Computed values

Ge(111) with a monolayer of H (one on each outermost Ge atom), etch step (*Ge)SiH3 → *GeH + SiH2(g) (SiH2 leaving), in-plane cell area of 1.25 nm² | r²SCAN+rVV10 | change in outward dipole moment per cell after the reaction step and removal of any gaseous product, relative to the surface before the step -0.01 e Å
amorphous SiO2 with 4.1 F per nm², etch step (*O)2SiF2 + H2O(g) → (*O)SiF2(OH) + *OH (H2O breaking the Si-O back bond; once the site has reacted with 1 HF), at the Si that starts bonded to F at 1.56, F at 1.57, O at 1.60 and O at 1.60 Å, whose 1.60 Å bond breaks, 1.45 nm² cell | r²SCAN+rVV10 (remark: one patch of a glass that a learned potential made; one site of one small amorphous model; the surface is metastable, as it has a lower form) | outward dipole moment of the cell at the TS relative to the unreacted surface 0.30 e Å | Δμ_⊥ per cell (initial surface → adsorbed products, outward positive) 0.18 e Å